Computed values

When the (100) surface of Cd2SeTe (space group Pmn21) (6.7 Å film) is calculated with PBEsol+D3(BJ), the surface formation energy is 0.51 J m⁻².

We ran PET-OMAD-S (machine-learned potential) on the (11-20) surface of Li5Mg (space group P-6m2) (7.7 Å film) and found that its surface formation energy is 0.52 J m⁻².

When the (110) surface of Mn2NiZn (space group P4/mmm) (6.2 Å film) is calculated with PET-OMat-S (machine-learned potential), the surface formation energy is 1.56 J m⁻².

When a (100) slab of BAl₂As₂Sb (space group Imm2) (7.8 Å film) is calculated with TPSS (remark: doubtful: it includes the strain energy of another functional's geometry), the surface formation energy is 0.70 J m⁻².

When a (11-20) slab of Ga₃AsSb₂ (space group P3m1) (4.2 Å film) is calculated with PET-OMat-S (machine-learned potential), the surface formation energy is 0.37 J m⁻².

We ran DFT (r2SCAN) on the (010) surface of PtNiSi2 (space group Pmn21) (5.4 Å film) (remark: doubtful: it includes the strain energy of another functional's geometry) and found that its surface formation energy is 1.94 J m⁻².

We ran DFT (r2SCAN) on a (10-10) slab of wurtzite AlAs (3.5 Å film) and found that its surface formation energy is 0.61 J m⁻².

When a (11-20) slab of TaMoC₂ (space group P-6m2) (7.4 Å film) is calculated with DFT (r2SCAN), the surface formation energy is 3.09 J m⁻².